formula & space group & theory & remark & result \\
\hline
SrTaCrB$_6$ & Imm2, #44 & r²SCAN & - & max. atomic moment 1.38 μ_B; saturation magnetization 0.00 T; magnitude of the spin polarization at the Fermi level 0.0 %; energy change from FM to the most stable non-FM ordering -16.3 meV per magnetic atom \\
NaHf2VF11 & C2/m & r²SCAN & - & max. atomic moment 2.26 μ_B; saturation magnetization 0.00 T; energy change from FM to the most stable non-FM ordering -1 meV per magnetic atom \\
NiMnF4 & P2/c & r2SCAN+U & - & max. atomic moment 4.24 μ_B; saturation magnetization 0.49 T; energy change from FM to the most stable non-FM ordering -26 meV per magnetic atom \\
CsMnN2 & Fd-3m & r²SCAN & the magnetic order is undecided & max. atomic moment 0.43 μ_B; saturation magnetization 0.00 T; magnitude of the spin polarization at the Fermi level 0.0 %; energy change from FM to the most stable non-FM ordering -1.9 meV per magnetic atom \\
KLi$_2$CrF$_6$ & P$\bar{3}$1m, #162 & r2SCAN+U & - & max. atomic moment 2.40 μ_B; saturation magnetization 0.24 T; energy change from FM to the most stable non-FM ordering 0.0 meV per magnetic atom \\
V$_2$PtN & P6$_3$/mmc, #194 & r²SCAN & - & max. atomic moment 0.43 μ_B; saturation magnetization 0.00 T; magnitude of the spin polarization at the Fermi level 0.0 %; energy change from FM to the most stable non-FM ordering -1.6 meV per magnetic atom \\
BaIr2 & Fd-3m & r²SCAN & - & max. atomic moment 0.28 μ_B; saturation magnetization 0.10 T; magnitude of the spin polarization at the Fermi level 4 %; energy change from FM to the most stable non-FM ordering 6.5 meV per magnetic atom \\
NiV$_2$Br$_6$ & R$\bar{3}$, #148 & r2SCAN+rVV10 & the magnetic order is undecided & max. atomic moment 2.52 μ_B; saturation magnetization 0.00 T; energy change from FM to the most stable non-FM ordering -48 meV per magnetic atom \\
TiCoGe & P$\bar{6}$2m, #189 & r²SCAN & - & max. atomic moment 1.17 μ_B; saturation magnetization 0.00 T; magnitude of the spin polarization at the Fermi level 0.0 %; energy change from FM to the most stable non-FM ordering -81 meV per magnetic atom \\
GdNiCu2 & R-3m & GGA-PBE & - & max. atomic moment 6.97 μ_B; saturation magnetization 0.00 T; magnitude of the spin polarization at the Fermi level 0.0 % \\
BaSrFe$_4$O$_8$ & P$\bar{3}$1m, #162 & r2SCAN+U & - & max. atomic moment 3.65 μ_B; saturation magnetization 0.00 T; energy change from FM to the most stable non-FM ordering -322 meV per magnetic atom \\
AgTiF6 & P-1 & GGA-PBE & - & max. atomic moment 0.55 μ_B; saturation magnetization 0.00 T; energy change from FM to the most stable non-FM ordering -12 meV per magnetic atom \\